Computed values

With rev-vdW-DF2, we obtain for triclinic Cl16 Hf2 Ti1 Zr1 (space group P1) a ΔH_mix relative to HfZrCl8 (P-1) and HfTiCl8 (P-1) of 0.596 meV/atom.